Computed values

Q: What does RPBE give for Nb impurity at the (11-21) symmetric tilt boundary with [1-100] tilt axis in hexagonal close-packed Ru (solute concentration at the boundary of 1 atom/0.84 nm²) (remark: the same calculation in r2SCAN missed its lab check)?
A: The solute segregation energy to the lowest-energy site from a substitutional site in bulk Ru (negative if bound) is -0.32 eV.